{"formula": "HfZrO4", "sg": "Pc", "case": "complex of H in an interstitial position and an Y atom occupying a Zr lattice site, polar orthorhombic phase, Hf and Zr in alternate (001) planes, charge -1, spin 1/2, about C1 symmetry, nucleus: Y with 7 O at 2.15 to 2.36 Å and 1 H at 2.69 Å, part of the defect, 5.09 Å from the atom with the most spin", "xc": "PBEsol on HSE06 geometries", "remark": "this charge is never the stable one", "site spin magnetisation (Voronoi-cell integration) [electrons]": 0.004}
{"formula": "4H-SiC", "case": "complex of a C-on-Si antisite and a C-on-Si antisite, 4H polytype, charge +1, spin 1/2, on the quasi-cubic site of Si and the quasi-cubic site of Si, about C1 symmetry, nucleus: C with 1 C at 1.66 Å and 3 Si at 1.92 to 1.94 Å, 2.51 Å from the atom with the most spin", "xc": "r²SCAN on HSE06 geometries", "site spin magnetisation (Voronoi-cell integration) [electrons]": 0.058}
{"formula": "baddeleyite-type HfO2", "case": "vanadium atom occupying a Hf lattice site, charge -1, spin 1, about C1 symmetry, nucleus: Hf with 7 O at 2.07 to 2.26 Å, 3.39 Å from the atom with the most spin, mean of 2 alike", "xc": "DD-PBE0 on HSE06 geometries", "site spin magnetisation (Voronoi-cell integration) [electrons]": 0.002}
{"formula": "monoclinic ZrO2", "sg": "P21/c", "case": "C on O's site next to C on O's site, charge -1, spin 1/2, on the O site with 4 Zr at a mean 2.21 Å and the O site with 3 Zr at a mean 2.09 Å, about C1 symmetry, nucleus: C with 1 C at 1.44 Å and 4 Zr at 2.14 to 2.41 Å, part of the defect, 1.44 Å from the atom with the most spin", "xc": "r²SCAN on HSE06 geometries", "remark": "this charge is never the stable one", "site spin magnetisation (Voronoi-cell integration) [electrons]": 0.182}